We ran HSE06@PBE on the (11-20) surface plane of MgTe2Zn in P3m1 (film 4.5 angstroms in thickness) and found that its VBM depth below vacuum is 6.33 eV.
When P-site Ge (GeP) (site 3 of 7) in Al4AsGa4P7 in P3m1 (14.3% Ge substitution) is calculated with LDA (remark: doubtful), the total magnetization of the cell is 0.305 μ_B and the highest spin moment of any atom is 0.163 μ_B.
When PdSeTe in P3m1 is calculated with PBE, the electronic DOS in a window of about ±0.2 eV centered on the Fermi energy is 0.438 states/eV per atom and the average band velocity magnitude at EF is 5.917 10⁵ m/s.
We ran PBEsol on CoNiPd2Si8 in Pmmm and found that its heat of formation is -0.41 eV/atom.
When a neutral S monovacancy (VS) (site 4 of 4) in HfS4Ti in Pc (24-atom supercell) is calculated with PBE, the total magnetization of the cell is 2 μ_B and the highest spin moment of any atom is 0.518 μ_B.
We ran r2SCAN on Br6MgSn2 in P-31m and found that its static dielectric constant is 22.7.
When the (11-20) surface plane of As2In5Sb3 in R3m (film 9.0 angstroms in thickness) is calculated with PBEsol, the VBM depth below vacuum is 4.70 eV.
When Cd-site Sb (SbCd) in cadmium thiogallate (CdGa2S4) (1 of 5 replaced) is calculated with PBEsol, the cell length a is 5.692 Å, the length of lattice vector c is 9.909 Å, the average of the 4 shortest interatomic distances from the doping site is 2.682 Å and the change in average atomic volume is 2.565 %.
We ran LDA on the (010) surface plane of NiPdSi2 in Pmc21 (film 17.5 angstroms in thickness) and found that its work function φ is 4.50 eV.
We ran PBE+D3(BJ) on AlAs2BInP in C2221 (remark: doubtful: it includes the strain energy of another functional's geometry) and found that its enthalpy of mixing ΔH_mix from the I-4m2 end members In2BPAs2 and Al2BPAs2 is 3.416 meV/atom.
When S4SnTi in P2/m is calculated with PBE+D3(BJ), the electronic DOS in a window of about ±0.4 eV centered on the Fermi energy is 0.195 states/eV per atom.
We ran PBE+D3 on O-site N (NO) (next to 5 Mg and 1 Zn) in Mg5O6Zn in C2/m (8.33% N substitution) and found that its total magnetization of the cell is 1 μ_B and its highest spin moment of any atom is 0.548 μ_B.
When ClO3Rb in R3m is calculated with PBE, the static dielectric constant is 5.6.
When the (110) surface plane of rutile-type tungsten dioxide (film 3.5 angstroms in thickness) is calculated with PBEsol, the electronic DOS in a window of about ±0.2 eV centered on the Fermi energy is 0.581 states/eV per atom.
We ran r2SCAN+D3(BJ)-ATM on C-site N (N_{C}) in vanadium aluminum carbide MAX phase (1 of 8 replaced) and found that its substitution energy E_sub is -1.29 eV.
When Al2Ga2PtZn in R3m is calculated with PBEsol, the electronic DOS in a window of about ±0.4 eV centered on the Fermi energy is 0.333 states/eV per atom.